compound & space group & theory & remark & magnetic moment [μB per atom] \\
\hline
ordered Ba$_{0.5}$Sr$_{0.5}$RuO$_3$ & Amm2, No. 38 & PW91 & doubtful & 0.0 \\